formula & space group & method & refractive index & birefringence & observed \\
\hline
KAlSiO4 & I-4 & r2SCAN, of the electrons alone, at long wavelengths & 1.511 & 0.003 & KAlSiO4 (amorphous): refractive index = 1.508 (at 589 nm); KAlSiO4 (kaliophilite): size of the birefringence = 0.005 (single crystal, at 589 nm) \\
NaCa$_4$B$_3$O$_9$ & P1 & r2SCAN, of the electrons alone, at long wavelengths & 1.699 & 0.056 & - \\
Nd4Ti4O9Se5 & P4/mmm & r2SCAN, of the electrons alone, at long wavelengths & 2.724 & 0.302 & - \\
K$_2$GeO$_2$S & C2/m & r2SCAN, of the electrons alone, at long wavelengths & 1.682 & 0.180 & - \\
Be2VO3F3 & P21 & r2SCAN, of the electrons alone, at long wavelengths & 1.641 & 0.179 & - \\
MgVO$_5$PF$_2$ & Aea2 & r2SCAN, of the electrons alone, at long wavelengths & 1.800 & 0.232 & - \\
PaNdO$_4$ & P4/mmm & r2SCAN, of the electrons alone, at long wavelengths & 2.262 & 0.092 & - \\
NaTcO4 & P4/nbm & r2SCAN, of the electrons alone, at long wavelengths & 1.623 & 0.112 & - \\
NbK$_3$O$_4$ & Pmn2$_1$ & r2SCAN, of the electrons alone, at long wavelengths & 1.557 & 0.014 & - \\
barium metatitanate & P4mm & PBEsol, of the electrons alone, at long wavelengths & 2.483 & 0.117 & BaTiO3 (cubic perovskite, Pm-3m): refractive index = 2.4 (single crystal, paraelectric phase); BaTiO3 (tetragonal, P4mm): size of the birefringence = 0.073 (single crystal, 293 K, average of four crystals, optically negative) \\
gold sesquioxide & Fdd2 & r2SCAN, of the electrons alone, at long wavelengths & 2.819 & 0.720 & - \\
ZrLiCsS$_3$ & Cmcm & r2SCAN, of the electrons alone, at long wavelengths & 2.366 & 0.522 & - \\